DFT results

Crystal, Symmetry, System, Theory, Remark, Result
beta-Ga2O3, C2/m, "Mg on Ga's site next to N on O's site, charge 0, on the O site with 3 Ga at 1.84 to 1.94 Å and the Ga site with 6 O at 1.94 to 2.07 Å, atom: N with 1 O at 1.57 Å, 2 Ga at 1.93 Å and 1 Mg at 2.12 Å, part of the defect", HSE06 ΔSCF on r2SCAN geometries, such values missed their lab check, N 1s binding energy minus that of nitrogen substituting for oxygen in charge state -1 3.39 eV
F-terminated amorphous SiO2 (4.1 F nm⁻²), -, "N atom (bonded to H and 2 C, and to Si of the surface) of intact adsorbed HNMe2, adsorbate coverage of 0.69 per nm²", PBEsol ΔSCF on r2SCAN+rVV10 geometries, "not checked against measurements; one small patch, and a learned potential made the glass; the surface is metastable, as it has a lower form", N 1s BE shift relative to N bonded to H and 2 C in gaseous HNMe2 2.04 eV
"W(110), with half a layer of O in threefold hollows (2×1)", -, "N atom (in NH2; bonded to 2 H, and to 2 W of the surface) of the adsorbed product of the step NH3 → NH2* + H* (NH3 dissociates at a bond to H), coverage 0.88 per nm²", RPBE ΔSCF on r2SCAN+rVV10 geometries, not checked against measurements; the product may have lower forms, E_B(N 1s) + Φ(adsorbate-free surface) − E_B(N 1s of N bonded to 3 H in gas-phase NH3) -2.41 eV
bare Ru(0001) slab, -, "N atom (bonded to H and 2 C, and to Ru of the surface) of intact adsorbed HNEtMe, adsorbate coverage of 0.99 per nm²", RPBE ΔSCF on r2SCAN+rVV10 geometries, not checked against measurements, "core-level N 1s binding-energy shift (relative to N bonded to H and 2 C in gaseous HNEtMe, after adding the adsorbate-free surface's work function) 0.00 eV"
Ir(111)-(2×2) with 0.25 ML of O in fcc sites, -, "N atom (bonded to 2 C and Zr; N-C 1.45 Å, N-Zr 2.11 Å) of intact adsorbed ZrCp(NMe2)3, adsorbate coverage of 0.98 per nm²", r2SCAN ΔSCF on r2SCAN+rVV10 geometries, "not checked against measurements; the hole is probably overscreened in this small cell; a charge-transfer final state, so the main line may lie higher", "core-level N 1s binding-energy shift (relative to N bonded to 2 C and Zr in gaseous ZrCp(NMe2)3, a mean over 3 such atoms, after adding the adsorbate-free surface's work function) 0.15 eV; final-state (screening) part of the N 1s shift (relative to N bonded to 2 C and Zr in gaseous ZrCp(NMe2)3, a mean over 3 such atoms, after adding the adsorbate-free surface's work function) -1.41 eV"
wurtzite AlN, P63mc, "Ga on Al's site next to a vacancy of Al, charge -3, atom: N with 3 Al at 1.78 to 1.80 Å, 2.1 Å from the defect", HSE06 ΔSCF on r2SCAN geometries, such values missed their lab check, N 1s BE shift vs. pristine crystal -3.05 eV
Al2O3 on (0001) GaN, -, N atom (bonded to 3 Ga at 1.84 to 1.85 Å; 2.1 Å from the defect's centre; 6.1 Å into the GaN from the interface at the N face (000-1) of GaN) at a Ga vacancy (charge -3; 6.1 Å into the GaN from the interface at the Ga face (0001) of GaN) in a stack, r2SCAN ΔSCF on HSE06 geometries, atoms' shifts narrowly missed their lab check; one small model of the interface; the glass has partly ordered, N 1s CLS vs. the mean BE in the defect-free GaN interior -2.35 eV
"bare NiSi(010), in the setting Pnma, whose b is the shortest axis", -, "N atom (in C6H18N3Sn; bonded to 2 C and Sn, and to Si of the surface; N-C 1.49 Å, N-Sn 2.30 Å, N-surface Si 1.89 Å) of reacted Sn(NMe2)4 (split into C6H18N3Sn (on Ni and Si) and C2H6N (on Si)), coverage 0.44 per nm²", r2SCAN ΔSCF on r2SCAN+rVV10 geometries, "not checked against measurements; the thin slab distorts; the surface is metastable, as it has a lower form; other products may be lower", "work-function-corrected N 1s binding energy shift (adsorbate-free surface Φ added) from N bonded to 2 C and Sn in tetrakis(dimethylamido)tin(IV) vapour 0.80 eV; N 1s initial-state CLS (vs. N bonded to 2 C and Sn in gas-phase TDMASn, adsorbate-free surface work function added) 2.96 eV; final-state (screening) part of the N 1s shift (relative to N bonded to 2 C and Sn in gaseous Sn(NMe2)4, after adding the adsorbate-free surface's work function) -2.16 eV"
bare Cu(111) slab, -, "N atom (bonded to 2 C and Zr, and to Cu of the surface; one of 2 alike) of intact adsorbed Zr(NMe2)4, adsorbate coverage of 0.67 per nm²", PBEsol ΔSCF on r2SCAN+rVV10 geometries, not checked against measurements, N 1s XPS chemical shift vs. N bonded to 2 C and Zr in gas-phase Zr[N(CH3)2]4 (adsorbate-free surface work function added) 0.26 eV
"uncovered, distorted (100) face of TaN in its cubic phase", -, "N atom (bonded to 2 H and N, and to Ta of the surface; one of 2 alike) of intact adsorbed N2H4, adsorbate coverage of 0.65 per nm²", PBEsol ΔSCF on r2SCAN+rVV10 geometries, "not checked against measurements; the thin slab distorts; the surface is metastable, as it has a lower form; the slab is probably too thin, so it may be 0.4 eV off", work-function-corrected N 1s BE shift (adsorbate-free surface Φ added) relative to N bonded to 2 H and N in gas-phase N2H4 -0.76 eV
clean Ge(100)-p(2×2) surface with asymmetric dimers, -, "N atom (in C8H24N4Ta; bonded to 2 C and Ta; N-C 1.45 to 1.46 Å, N-Ta 1.96 Å; one of 2 alike) of the adsorbed product of the step Ta(NMe2)5 → Ta(NMe2)4* + NMe2*, adsorbate coverage of 0.78 per nm²", PBEsol ΔSCF on r2SCAN+rVV10 geometries, not checked against measurements; the product may have lower forms, "N 1s core-level shift vs. N bonded to 2 C and Ta in gas-phase Ta(NMe2)5, averaged over 5 such atoms 0.43 eV"
SiO2/Si3N4 stack, -, N atom (bonded to 3 Si at 1.71 to 1.76 Å; 6.6 Å from the defect's centre; 2.9 Å into the amorphous Si3N4 from the interface) at interstitial O (charge -2; 0.8 Å into the amorphous SiO2 from the interface) in a stack, r2SCAN ΔSCF on HSE06 geometries, atoms' shifts narrowly missed their lab check; one small model of the interface; atoms move off their sites; not converged with the cell's size, defect-induced shift in the N 1s binding energy of the same atom -0.73 eV
hydroxylated m-HfO2(001) slab with 7.6 bridge-bonded OH per nm² of surface, -, "N atom (in C8H25N4Sn; bonded to 2 C and Sn, and to Hf of the surface) of reacted Sn(NMe2)4 (turned into C8H25N4Sn (with H from the slab, on Hf and O)), adsorbate coverage of 0.95 per nm²", PBEsol ΔSCF on r2SCAN+rVV10 geometries, not checked against measurements; other products may be lower, N 1s binding energy shift with respect to N bound to 2 C and one Sn in gas-phase TDMASn -0.13 eV
bare Pt(111) slab, -, "N atom (bonded to 2 C, and to Pt of the surface) of intact adsorbed pyridine, adsorbate coverage of 0.94 per nm²", RPBE ΔSCF on r2SCAN+rVV10 geometries, not checked against measurements, "core-level N 1s binding-energy shift (relative to N bonded to 2 C in gaseous pyridine, after adding the adsorbate-free surface's work function) -1.04 eV"
ordered Hf0.5Zr0.5O2, No. 7, "N dopant on an O site next to a Ti dopant on a Hf site, polar orthorhombic phase, Hf and Zr in alternate (001) planes, charge +3, on the O site with 2 Hf at 2.04 to 2.13 Å and 1 Zr at 2.17 Å, atom: N with 2 O at 1.45 Å, 1 Ti at 1.98 Å and 1 Hf at 2.35 Å, part of the defect", r2SCAN ΔSCF, such values missed their lab check, "N 1s binding energy minus that of nitrogen substituting for oxygen in charge state -1 6.43 eV; initial-state component of the N 1s XPS chemical shift, referenced to nitrogen substituting for oxygen in the -1 charge state 5.93 eV; final-state component of the N 1s CLS (vs. N_O with q = -1) 0.50 eV"
amorphous InGaZnO4 with a surface OH density of 6.9 nm⁻², -, "N atom (in C6H18N3Ta; bonded to 2 C and Ta; N-C 1.46 Å, N-Ta 1.94 Å) of the adsorbed product of the step O-H* + O-Ta(NMe2)4* → (O)2Ta(NMe2)3* + HNMe2 (earlier: Ta(NMe2)5 binds at O-H and loses NMe2 as HNMe2), adsorbate coverage of 0.86 per nm²", PBEsol ΔSCF on r2SCAN+rVV10 geometries, "not checked against measurements; one small patch, and a learned potential made the glass; the surface is metastable, as it has a lower form; the product may have lower forms", "N 1s core-level shift vs. N bonded to 2 C and Ta in gas-phase Ta(NMe2)5, averaged over 5 such atoms 0.93 eV"